We ran HSE06 + transition-state theory with r2SCAN prefactors on interstitial O in amorphous In-Ga oxide (In:Ga = 1:2) (mean over sites) (remark: a learned potential made the glass; not checked against measurements; it may sooner change its charge at most sites; a lower hop is often missed) and found that its log10 Γ for the lowest-barrier hop of the O–O bond onto a different pair of O, Γ in s⁻¹, q = 0, 100 °C is -6.8, its log10 Γ for the lowest-barrier hop of the O–O bond onto a different pair of O, Γ in s⁻¹, q = 0, 250 °C is -1.1 and its log10 Γ for the lowest-barrier hop of the O–O bond onto a different pair of O, Γ in s⁻¹, q = 0, 400 °C is 2.1.
When an O atom (bonded to 1 In and 3 Zn; 2.94 Å from the defect) at an O vacancy with one H 4.2 Å away (charge -1; as H on metal; the missing O was bonded to 1 Ga and 3 Zn; the metals nearest to the vacant site are Zn at 1.4 Å, Zn at 1.4 Å, Zn at 1.6 Å, Zn at 3.4 Å and Zn at 3.4 Å) in In-Ga-Zn oxide (amorphous, 1:3:6 metal atomic ratio) is calculated with HSE06 on r2SCAN geometries (remark: such values missed their lab check; a learned potential made the glass; metals trap two of the electrons, and in HSE06 such forms are almost never as stable as charge +1), the oxygen-17 quadrupolar coupling C_Q is -1.82 MHz.
We ran HSE06 on a Zr atom (bonded to 6 O at 2.10 to 2.30 Å and 1 Cl at 2.42 Å; bonded to the added Cl; 1.7 Å into the orthorhombic Hf0.5Zr0.5O2 from the interface) at an O vacancy with added Cl (charge 0; spin moment 1 μB; 0.6 Å into the orthorhombic Hf0.5Zr0.5O2 from the interface) in a stack of o-phase Hf₀.₅Zr₀.₅O₂(100) on an amorphous SiO₂ layer (remark: one small model of the interface; the alloy is an ordered stand-in) and found that its IAO atomic charge of zirconium in the electronic ground state is 1.21 e.
When W-substituted cubic SrTiO₃ (Pm-3m) ([W] = 2.1×10²¹ cm⁻³, 12.5% of Ti sites) (neutral dopants arranged periodically, fixed undoped r2SCAN cell, without spin-orbit interaction) is calculated with LAK on r2SCAN geometries (remark: the same calculation in HSE06 missed its lab check), the conduction-electron optical mass m_opt is 0.870 m₀ and the bare free-carrier plasmon energy is 2.58 eV.